Calculated properties

tetragonal CaRhSi in P4/nmm, #129, (1 0 0)-oriented surface, 6.1 Å thick; HISS (remark: doubtful); density of states within about 0.2 eV of the Fermi level 0.557 states/eV per atom
ScIrCoSn in F-43m, (110) surface, 4.4 Å film; PBEsol; magnetic moment 0.0 μB/atom
triclinic AgAuS2 in P-1, #2, Zn-on-Ag substitution (Zn_Ag), 1/9 substitution; r2SCAN; lattice constant a 3.542 Å; lattice constant b 4.238 Å; lattice constant c 6.458 Å; mean distance from the doped site to its 2 nearest neighbours 2.253 Å; change in volume per atom -1.629 %
Nb4AsP3 in Cm, Te substituting for As (site 1 of 2), 1 in 4; HSE06 (remark: doubtful: the average over energy may be far from the value at the Fermi level itself, and can even change the other way); density of states within about 0.4 eV of the Fermi level 0.225 states/eV per atom